First-principles data

Ru2Al3 in I4/mmm, 0.2 at.% excess Al
functional: PBEsol + dilute-defect thermodynamics
remark: the same calculation in r2SCAN missed its lab check on diffusion in compounds; a lower path may exist; uses lower magnetic states in which it wasn't relaxed
Q_eff (E_f + E_m) for diffusion via Ru interstitials, ⊥ c, 300 °C: 7.49 eV